Simulation summary

DFT-r2SCAN run on rhombohedral Nb4VSn2 [R-3m] finished: density of states within about 0.2 eV of the Fermi level = 0.579 states/eV per atom, spin polarisation near the Fermi level = 35.66 %, largest spin moment on one atom = 1.701 μB
DFT-HSE06 run on HP-bismuth sesquioxide, Si_Bi defect (3-fold site), 1 in 16 finished: theoretical gap between filled and empty levels = 0.000 eV